Simulation summary

- elementary step O2* → 2O* on Rh(211) with an O precoverage of 7.5 × 10¹⁴ atoms/cm², 1.07 nm² cell: harmonic transition-state theory on r2SCAN+rVV10//rev-vdW-DF2 (remark: the same calculation in rev-vdW-DF2 missed its lab check on clean surfaces' barriers; an adsorbed state may be short-lived; the layer rearranges into a higher form than its reference, and a lower one may exist; no saddle, as the path falls straight to the products; the slab's lower magnetic state isn't used) log10 of the forward rate coefficient in s⁻¹ at 200 °C 12.8, log10 of the forward rate coefficient in s⁻¹ at 300 °C 12.8, log10 of the forward rate coefficient in s⁻¹ at 400 °C 12.7
- the reaction MoOCl3* → MoCl3* + O* on Mo(110) precovered with 23.2 B per nm², 1.12 nm² cell: harmonic transition-state theory on RPBE//rev-vdW-DF2 (remark: the barrier may be too high, as the path starts above the reactants' lowest state; may be too fast, as any rise to the separated fragments isn't counted) log10 of the forward rate coefficient in s⁻¹ at 200 °C 4.6, log10 of the forward rate coefficient in s⁻¹ at 300 °C 6.2, log10 of the forward rate coefficient in s⁻¹ at 400 °C 7.4, log10 γ at 300 °C, γ = reaction probability per gas-surface collision -1.2
- elementary step hfac* + O* → CF3C(O)CC(CF3)O* + OH* on iridium(100), hfac: hexafluoroacetylacetonate: harmonic transition-state theory on optB88-vdW//rev-vdW-DF2 (remark: the same calculation in rev-vdW-DF2 missed its lab check on barriers; the barrier may be too low, as DFT didn't follow the whole path) log10 of the forward reaction rate per site in s⁻¹ at unit coverages and 200 °C 3.4, log10 of the forward reaction rate per site in s⁻¹ at unit coverages and 300 °C 5.1, log10 of the forward reaction rate per site in s⁻¹ at unit coverages and 400 °C 6.2, log10 of the site-normalized backward rate constant in s⁻¹ at unit coverages, 300 °C 3.6